First-principles data

Crystal; Case; Functional; Remark; net Mo deposition per ALD cycle at 400 °C [atoms/nm²]
thermal ALD growth of Mo on the Mo(110) surface by alternating pulses of (η5-C5H5)Mo(CO)2(NO) and H2O2; doses: 10 Pa for 2 s then 100 Pa for 10 s, with 5 s purges; a mean-field microkinetic model on optB88-vdW//rev-vdW-DF2 (worse than guessing on published processes); "this model missed its lab check; the model has no sink for the precursor's carbon, so any that stays limits growth; saturation is unsure, as dense layers rebuild the surface; self-limited growth, with solid MoO2 favoured"; 1.8